Calculated properties

Crystal	Case	Method	Remark	Effective coordination number (ECN) of Al	d$_{mean}$(Al), bond length [Å]	Effective coordination number (ECN) of Zn	d$_{mean}$(Zn), bond length [Å]	Effective coordination number (ECN) of Mo	d$_{mean}$(Mo), bond length [Å]
wurtzite AlN with Zn on 37.5% of the cation sites and Mo on 12.5% of the cation sites	stress-free, one quasi-random Al24Zn18Mo6N48 cell	r2SCAN+rVV10	only r2SCAN+rVV10 found the lowest electronic state; an electronic state is unsure	3.9	1.885	3.6	2.008	3.8	1.873